At the r2SCAN+rVV10 level, Ag substituting for Sn in 1T-tin(IV) sulfide (1 in every 9 substituted) shows a total magnetic moment per cell of 1 μ_B and a maximum site-projected spin moment of 0.195 μ_B.

At the rSCAN level, Sb substituting for S in Mg5SSe4 (Immm) (1 in 7) shows a total magnetic moment per cell of 1 μ_B and a maximum site-projected spin moment of 0.257 μ_B.

At the PBEsol level, Pd substituting for Nb in monoclinic yttrium niobate (1 in every 8 substituted) shows a total magnetic moment per cell of 1 μ_B and a maximum site-projected spin moment of 0.289 μ_B.

According to LDA, Mo substituting for Hg in cinnabar-type mercuric selenide (1 in every 12 substituted) (remark: doubtful: the moment doesn't fit the electron count, so bands are partly filled on this k-mesh) has a total magnetic moment per cell of 2.222 μ_B and a maximum site-projected spin moment of 2.119 μ_B.